Task: estimate the r²SCAN result for ordered Sr0.5Ca0.5Ni [Amm2].
Answer: PDOS(EF) of strontium 4d orbitals per eV per atom of Sr 0.33, PDOS(EF) of calcium 3d orbitals per eV per atom of Ca 0.20 and PDOS(EF) of nickel 3d orbitals per eV per atom of Ni 0.54

Q: What does r²SCAN + SOC give for ZnAl2Se4 (zinc aluminum selenide) [Fd-3m]?
A: The VB spin splitting is 0.00 meV, the valence-band spin-splitting strength αv is 0.00 eV Å, the SOC-induced conduction-band spin splitting is 0.00 meV and the conduction-band spin-splitting coefficient α is 0.00 eV Å.